Calculated properties

ordered Hf$_{0.5}$Zr$_{0.5}$O$_2$ (Cmmm), point defect Re$_\text{Zr}$ by r2SCAN → nearest-neighbour Re–O distance, charge state -1 2.07 Å, Re displacement from the ideal lattice site, charge state -1 0.00 Å, nearest-neighbour Re–O distance, charge state -2 2.07 Å, Re displacement from the ideal lattice site, charge state -2 0.19 Å, nearest-neighbour Re–O distance, charge state -3 2.06 Å, Re displacement from the ideal lattice site, charge state -3 0.25 Å
paratellurite (TeO$_2$), point defect Re$_\text{Te}$ by DD-RSH-CAM (remark: this charge state isn't settled) → nearest-neighbour Re–O distance, charge state +3 1.67 Å, Re displacement from the ideal lattice site, charge state +3 0.10 Å, nearest-neighbour Re–O distance, charge state +2 1.66 Å, Re displacement from the ideal lattice site, charge state +2 0.43 Å, nearest-neighbour Re–O distance, charge state +1 1.73 Å, Re displacement from the ideal lattice site, charge state +1 0.36 Å